First-principles data

formula & system & theory & remark & log10 of the reaction rate per bond in s⁻¹ at 25 °C, in equilibrium with the gas at 1 bar \\
\hline
a-SiC:H with 42 at.% H (modeled as Si40C44H60) & reaction Si-C + HBr → Si-Br + H-C of one molecule with one Si-C bond, site: one bond selected for low TS energy, length: 1.9 Å, attacked Si neighbours: 4 C, leaving C neighbours: 4 Si, angles to the bond at C: 84°, 104°, 136° & transition-state theory on r2SCAN+rVV10 & not checked against measurements; the glass is a bond-switching model; may be several orders of magnitude too high; the highest of 2 saddles; rough, as the saddle's unstable mode wasn't resolved; no tunnelling or back reaction & -5.3 \\
amorphous CaMgSi2O6 & reaction Si-O + NH3 → Si-NH2 + H-O of one molecule with one Si-O bond, at one 1.65 Å bond picked for a low product, with the attacked Si bonded to 4 O, and the leaving O to 1 Si and 2 Mg at angles of 113° and 125° to the bond & transition-state theory on r2SCAN+rVV10 & not checked against measurements; a learned potential made the glass; other bonds change too; may be several orders of magnitude too high; the search is unsure in glasses with a metal; no tunnelling or back reaction & -32.1 \\